Calculated properties

Compound; Theory; Ta-N bond length in the transition state (breaking bond) [angstrom]; Magnitude of the imaginary frequency at the transition state in the rigid-slab approximation [cm-1]; Transition-state net Bader charge of the adsorbate [e]; E_ZPE(TS) − E_ZPE(IS) [eV]
Ta(NH3)Br4* decomposition to TaBr4* and NH3* over the N-terminated (10-11) facet of epsilon-TaN; rev-vdW-DF2; 2.89; 534; -0.51; -0.08